compound, symmetry, system, theory, result
PtSb2S4, P4/ncc, -, r2SCAN+rVV10, formation energy per atom -0.36 eV/atom
TaFe2B4, Immm, "double counting: fixed, kelvin: 600", "r2SCAN+DMFT at 600 K with a fixed double counting, paramagnetic", gap in the paramagnetic DMFT spectral function 0.0 eV
Re2RuZn2P3, P3m1, -, r2SCAN+rVV10, formation energy per atom -0.16 eV/atom
Ag22Cd14Zn8S9, P-4m2, -, r2SCAN+rVV10, ρ 7.87 g/cm3; energy relative to the most stable decomposition products 38 meV/atom; cohesive energy (E_coh) 2.77 eV/atom; electronic DOS g(EF) 0.18 per eV per atom
RbCaSb, P4/nmm, -, r2SCAN+rVV10, ρ 3.40 g/cm3; energy relative to the most stable decomposition products -85 meV/atom; cohesive energy (E_coh) 2.94 eV/atom
Cr2WO5, C2/c, -, r2SCAN+U, calculated energy gap 1.88 eV
Cs2SrCdI6, P-3m1, (10-10) facet, r2SCAN+rVV10, surface energy γ 0.13 J/m^2
Co2Ti4N3, P4/mmm, -, PBEsol, logarithmically averaged phonon energy ħω_log 17.4 meV; defect-free London length λL 58 nm; ξ0 (clean limit) 324 nm; relative spread of the superconducting gap Δk across the Fermi surface 134 %; λ × mean-squared phonon energy 537 meV²
MnPdF4, R-3, -, r2SCAN+U, maximum local magnetic moment 4.27 μ_B; magnetization 0.00 T; energy gain of the FM state over the most stable alternative spin configuration -57 meV per magnetic atom
LaCu2Au4, R-3m, -, r2SCAN, calculated energy gap 0.00 eV
Th3Ga2S2, R-3m, -, r2SCAN, ρ 9.28 g/cm3; energy relative to the most stable decomposition products 25 meV/atom; cohesive energy (E_coh) 5.66 eV/atom; electronic DOS g(EF) 0.51 per eV per atom
Be3Sc2Hf3O12, Ia-3d, -, r2SCAN, net magnetization 0.00 Bohr magnetons per atom